First-principles data

crystal & symmetry & theory & result \\
\hline
Nb$_4$AlB & P4/mcc & r²SCAN & mean Nb Bader volume 16.6 Å3; mean Al Bader volume 15.4 Å3; mean B Bader volume 11.5 Å3 \\
Ti$_2$RhAuAl$_2$ & P$\bar{6}$m2 & r²SCAN & mean Ti Bader volume 10.9 Å3; mean Rh Bader volume 26.5 Å3; mean Au Bader volume 28.4 Å3; mean Al Bader volume 8.3 Å3 \\
Sc$_2$PdZn$_3$ & Fmmm & r²SCAN & mean Sc Bader volume 11.5 Å3; mean Pd Bader volume 23.7 Å3; mean Zn Bader volume 18.3 Å3 \\
Tl$_3$Br$_2$Cl & Immm & r2SCAN+rVV10 & mean Tl Bader volume 32.6 Å3; mean Br Bader volume 38.6 Å3; mean Cl Bader volume 32.9 Å3 \\
Ca$_2$YNbO$_6$ & C2/m & r²SCAN & mean Ca Bader volume 12.4 Å3; mean Y Bader volume 12.1 Å3; mean Nb Bader volume 8.8 Å3; mean O Bader volume 14.5 Å3 \\
PrRh4B4 & P42/nmc & r²SCAN & mean Pr Bader volume 16.7 Å3; mean Rh Bader volume 14.8 Å3; mean B Bader volume 8.0 Å3 \\
Hf$_4$GaAsN$_2$ & P$\bar{6}$m2 & r²SCAN & mean Hf Bader volume 13.3 Å3; mean Ga Bader volume 23.2 Å3; mean As Bader volume 21.5 Å3; mean N Bader volume 12.4 Å3 \\
Cu$_8$Au$_2$Ge & C2/m & r²SCAN & mean Cu Bader volume 11.8 Å3; mean Au Bader volume 19.3 Å3; mean Ge Bader volume 16.7 Å3 \\
HfNb$_2$Ru$_5$B$_2$ & Cmmm & r²SCAN & mean Hf Bader volume 12.4 Å3; mean Nb Bader volume 12.7 Å3; mean Ru Bader volume 16.3 Å3; mean B Bader volume 7.6 Å3 \\
betaII-Li$_2$MnSiO$_4$ & - & r2SCAN+U & mean Li Bader volume 3.0 Å3; mean Mn Bader volume 11.8 Å3; mean Si Bader volume 2.8 Å3; mean O Bader volume 15.8 Å3 \\
AgGa$_2$Al & R3m & r²SCAN & mean Ag Bader volume 18.0 Å3; mean Ga Bader volume 18.3 Å3; mean Al Bader volume 13.0 Å3 \\
HfFeAl & Imma & r²SCAN & mean Hf Bader volume 15.6 Å3; mean Fe Bader volume 18.6 Å3; mean Al Bader volume 12.7 Å3 \\